Compound  Space group  Method  Result
Y3Os4Ge13  Pm-3n, No. 223  r2SCAN  Y-4d N(EF) per eV per Y atom 0.28; Os-5d N(EF) per eV per Os atom 0.43; Ge-4s N(EF) per eV per Ge atom 0.026; Ge-4p N(EF) per eV per Ge atom 0.24
WRh6Pt2  C2/m, No. 12  r2SCAN  W-5d N(EF) per eV per W atom 0.36; Rh-4d N(EF) per eV per Rh atom 1.05; Pt-5d N(EF) per eV per Pt atom 0.75
Zr5Ge3Si  P6_3/mcm, No. 193  r2SCAN  Zr-4d N(EF) per eV per Zr atom 0.64; Ge-4s N(EF) per eV per Ge atom 0.010; Ge-4p N(EF) per eV per Ge atom 0.11; Si-3p N(EF) per eV per Si atom 0.23
Ta4FeP  P4/mcc, No. 124  r2SCAN  Ta-5d N(EF) per eV per Ta atom 0.48; Fe-3d N(EF) per eV per Fe atom 0.54; P-3p N(EF) per eV per P atom 0.048
TiNb3In  C2/m, No. 12  r2SCAN  Ti-3d N(EF) per eV per Ti atom 0.84; Nb-4d N(EF) per eV per Nb atom 0.86; In-5s N(EF) per eV per In atom 0.032; In-5p N(EF) per eV per In atom 0.22
Ba3Pt2Bi4  C2/m, No. 12  r²SCAN+rVV10  Ba-5d N(EF) per eV per Ba atom 0.16; Pt-5d N(EF) per eV per Pt atom 0.17; Bi-6s N(EF) per eV per Bi atom 0.013; Bi-6p N(EF) per eV per Bi atom 0.28
Zr3CoGa3  C2/m, No. 12  r2SCAN  Zr-4d N(EF) per eV per Zr atom 0.81; Co-3d N(EF) per eV per Co atom 0.60; Ga-4s N(EF) per eV per Ga atom 0.009; Ga-4p N(EF) per eV per Ga atom 0.16
TaVP  P-62m, No. 189  r2SCAN  Ta-5d N(EF) per eV per Ta atom 0.29; V-3d N(EF) per eV per V atom 0.83; P-3p N(EF) per eV per P atom 0.065